Simulation summary

211 MAX phase AlCTi2, (11-20) surface, 4.6 Å film
functional: r2SCAN
remark: doubtful: it includes the strain energy of another functional's geometry
surface energy: 2.58 J/m2

ordered Sc0.5In0.5N (C2/m), (100) surface, 20.6 Å film
functional: PBEsol
surface energy: 1.03 J/m2

InLi2Lu (Fm-3m), (110) surface, 7.2 Å film
functional: SevenNet-l3i5 (machine-learned potential)
surface energy: 0.68 J/m2

FePd (R-3m), (11-20) surface, 9.5 Å film
functional: PBEsol
remark: doubtful: it includes the strain energy of another functional's geometry
surface energy: 2.11 J/m2

HfTi3N4 (C2/m), (010) surface, 7.6 Å film
functional: PBE
remark: doubtful: it includes the strain energy of another functional's geometry
surface energy: 2.75 J/m2

AlAsIn2Sb2 (Imm2), (100) surface, 4.4 Å film
functional: r2SCAN+D3(BJ)
remark: doubtful: it includes the strain energy of another functional's geometry
surface energy: 0.53 J/m2

CN2Ta3 (Amm2), (010) surface, 9.2 Å film
functional: PBE
surface energy: 3.06 J/m2

monoclinic hafnium oxide, (010) surface, 7.8 Å film
functional: RPBE
remark: doubtful: it includes the strain energy of another functional's geometry
surface energy: 2.27 J/m2

PtSnZr (F-43m), (110) surface, 13.6 Å film
functional: PBE
surface energy: 1.72 J/m2

zirconium germanate (I-4m2), (100) surface, 3.8 Å film
functional: PBEsol
surface energy: 0.80 J/m2

C54 TiGe2 (Fddd), (001) surface, 10.9 Å film
functional: r2SCAN
surface energy: 1.65 J/m2

In2Zn (I4/mcm), (101) surface, 10.5 Å film
functional: PBEsol
surface energy: 0.60 J/m2